[r²SCAN+rVV10 on rescaled PBEsol geometries] scandium trialuminide (Al3Sc), (221) facet, L12 structure, unreconstructed, vicinal to (111), lowest-energy edge termination in PBEsol at midway chemical potentials, whose least coordinated atom is Sc with 7 neighbours, with 0.33 more Sc atoms per period than the crystal and its terraces would have (remark: not checked against measurements): vacuum work function = 4.04 eV